Computed values

Calculations on interstitial H at the Σ7 (321)[-111] symmetric tilt grain boundary in CsCl-type RuAl (1.0 solute atoms per nm²) with LAK + Landauer transport (remark: the same calculation in r2SCAN missed its lab check on pure metals' clean boundaries; may not be converged) yield a ΔRA relative to the clean boundary of 0.16 fΩ m², a Sharvin-corrected specific resistance of 1.34 fΩ m², a mean electron reflection probability of 64.6 % and a Landauer conductance per unit area of 0.4823 ×10¹⁵ S/m².

With LAK + Landauer transport, we obtain for O at the Σ5 (210)[001] symmetric tilt grain boundary in fcc Cu (interstitial, 1.17 solute atoms per nm²) (remark: the same calculation in r2SCAN missed its lab check on pure metals' clean boundaries) a ΔRA relative to the clean boundary of 0.128 fΩ m², a Sharvin-corrected specific resistance of 0.274 fΩ m², a mean electron reflection probability of 24.0 % and a Landauer conductance per unit area of 0.8773 ×10¹⁵ S/m².

With LAK + Landauer transport, we obtain for Ti at the Σ13(510)[001] symmetric tilt GB in bcc Mo (substituting for Mo, 3.95 solute atoms per nm²) (remark: the same calculation in r2SCAN missed its lab check on pure metals' clean boundaries; may not be converged) a ΔRA relative to the clean boundary of 0.111 fΩ m², a Sharvin-corrected specific resistance of 0.736 fΩ m², a mean electron reflection probability of 46.8 % and a Landauer conductance per unit area of 0.6357 ×10¹⁵ S/m².

Calculations on Ni at the Σ7 (21-30)[0001] symmetric tilt grain boundary in hcp Ru (substituting for Ru, 3.28 solute atoms per nm²) with LAK + Landauer transport (remark: the same calculation in r2SCAN missed its lab check on pure metals' clean boundaries; the solute changed the boundary's structure; may not be converged) yield a ΔRA relative to the clean boundary of -0.008 fΩ m², a Sharvin-corrected specific resistance of 0.571 fΩ m², a mean electron reflection probability of 45.6 % and a Landauer conductance per unit area of 0.7984 ×10¹⁵ S/m².

Calculations on P at the Σ11 (113)[1-10] symmetric tilt grain boundary in fcc Rh (interstitial, 1.19 solute atoms per nm²) with r2SCAN + Landauer transport (remark: this method missed its lab check on pure metals' clean boundaries; may not be converged) yield a ΔRA relative to the clean boundary of 0.035 fΩ m², a Sharvin-corrected specific resistance of 0.229 fΩ m², a mean electron reflection probability of 35.1 % and a Landauer conductance per unit area of 1.533 ×10¹⁵ S/m².

Calculations on titanium at a coherent Σ3 (111)[1-10] twin boundary in face-centered cubic iridium (substituting for Ir, 3.12 solute atoms per nm²) with PBEsol + Landauer transport (remark: the same calculation in r2SCAN missed its lab check on pure metals' clean boundaries; may not be converged) yield a ΔRA relative to the clean boundary of 0.236 fΩ m², a Sharvin-corrected specific resistance of 0.333 fΩ m², a mean electron reflection probability of 38.9 % and a Landauer conductance per unit area of 1.168 ×10¹⁵ S/m².

With LAK + Landauer transport, we obtain for substitutional Mo on Al sites at the Σ3 (112)[1-10] STGB in CsCl-structured NiAl (1.24 solute atoms per nm²) (remark: the same calculation in r2SCAN missed its lab check on pure metals' clean boundaries; may not be converged) a ΔRA relative to the clean boundary of 0.282 fΩ m², a Sharvin-corrected specific resistance of 0.588 fΩ m², a mean electron reflection probability of 38.1 % and a Landauer conductance per unit area of 0.6473 ×10¹⁵ S/m².

Calculations on substitutional Cu (Ni site) at the (110) twin boundary of NiSi in the MnP structure (2.94 solute atoms per nm²) with PBEsol + Landauer transport (remark: the same calculation in r2SCAN missed its lab check on pure metals' clean boundaries; may not be converged) yield a ΔRA relative to the clean boundary of -0.12 fΩ m², a Sharvin-corrected specific resistance of 1.02 fΩ m², a mean electron reflection probability of 38.7 % and a Landauer conductance per unit area of 0.3778 ×10¹⁵ S/m².

With PBEsol + Landauer transport, we obtain for S substituting for Cu at the (211) twin boundary in θ-CuAl2 (2.71 solute atoms per nm²) (remark: the same calculation in r2SCAN missed its lab check on pure metals' clean boundaries; may include another fault beside the boundary; the solute changed the boundary's structure; may not be converged) a ΔRA relative to the clean boundary of 0.293 fΩ m², a Sharvin-corrected specific resistance of 1.16 fΩ m², a mean electron reflection probability of 53.4 % and a Landauer conductance per unit area of 0.4604 ×10¹⁵ S/m².

Calculations on Co substituting for Si at the asymmetric 61.9° grain boundary (1 -5 5)/(-7 -1 1) (Σ17) in fluorite CoSi2 (lowest arrangement found, 1.98 antisite atoms per nm²) with r2SCAN + Landauer transport (remark: this method missed its lab check on pure metals' clean boundaries; includes any change in the boundary's own structure; may depend on the cell's size; without spin, though a magnetic state lies lower; may not be converged) yield a ΔRA relative to the clean boundary of 0.020 fΩ m².

With LAK + Landauer transport, we obtain for Ta substituting for Mo at the (112)[1-10] symmetric tilt grain boundary in C11b MoSi2 (4.89 solute atoms per nm²) (remark: the same calculation in r2SCAN missed its lab check on pure metals' clean boundaries; may not be converged; sensitive to the cell, as the crystal has few channels) a ΔRA relative to the clean boundary of 38.4 fΩ m², a Sharvin-corrected specific resistance of 54.8 fΩ m², a mean electron reflection probability of 86.4 % and a Landauer conductance per unit area of 0.01578 ×10¹⁵ S/m².

With PBEsol + Landauer transport, we obtain for O solute at the bcc W Σ7 (321)[-111] STGB (interstitial, 2.66 solute atoms per nm²) (remark: the same calculation in r2SCAN missed its lab check on pure metals' clean boundaries; may not be converged) a ΔRA relative to the clean boundary of 0.37 fΩ m², a Sharvin-corrected specific resistance of 1.47 fΩ m², a mean electron reflection probability of 57.3 % and a Landauer conductance per unit area of 0.3900 ×10¹⁵ S/m².

With LAK + Landauer transport, we obtain for the Cu-decorated Σ9 (221)[1-10] symmetric tilt grain boundary in fcc Al (interstitial, 1.04 solute atoms per nm²) (remark: the same calculation in r2SCAN missed its lab check on pure metals' clean boundaries; may not be converged) a ΔRA relative to the clean boundary of 0.016 fΩ m², a Sharvin-corrected specific resistance of 0.410 fΩ m², a mean electron reflection probability of 35.7 % and a Landauer conductance per unit area of 0.8699 ×10¹⁵ S/m².

With PBEsol + Landauer transport, we obtain for Σ5 (210)[001] symmetric tilt grain boundary of Cu3Au-type Al3Sc with substitutional Sc on Al sites (0.89 solute atoms per nm²) (remark: the same calculation in r2SCAN missed its lab check on pure metals' clean boundaries; may not be converged) a ΔRA relative to the clean boundary of 0.25 fΩ m², a Sharvin-corrected specific resistance of 1.73 fΩ m², a mean electron reflection probability of 50.1 % and a Landauer conductance per unit area of 0.2890 ×10¹⁵ S/m².

With LAK + Landauer transport, we obtain for S in place of Ti at the (131) twin boundary in C54-phase TiSi2 (2.74 solute atoms per nm², with a the shortest axis and c the longest) (remark: the same calculation in r2SCAN missed its lab check on pure metals' clean boundaries; the solute changed the boundary's structure; may not be converged) a ΔRA relative to the clean boundary of 0.16 fΩ m², a Sharvin-corrected specific resistance of 2.07 fΩ m², a mean electron reflection probability of 56.6 % and a Landauer conductance per unit area of 0.2729 ×10¹⁵ S/m².